Simulation summary

Task: estimate the r²SCAN result for TiMnCo2Ir2Al2 [P-4m2].
Answer: local magnetic moment on Ti -0.32 μB, local magnetic moment on Mn 3.38 μB, local magnetic moment on Co 1.23 μB and local magnetic moment on Ir 0.08 μB

Task: estimate the r²SCAN result for Pd$_4$Pt$_5$Cu [P4/mmm].
Answer: local magnetic moment on Cu 0.06 μB

Q: What does r2SCAN+U give for BaV$_2$SbO$_8$ [P$\bar{3}$]?
A: The local magnetic moment on V is 0.21 μB and the local magnetic moment on Sb is 0.07 μB.

Q: What does r2SCAN+U+rVV10 give for CoH$_2$Br$_2$ [C2/m]?
A: The local magnetic moment on Co is 2.67 μB and the local magnetic moment on Br is 0.11 μB.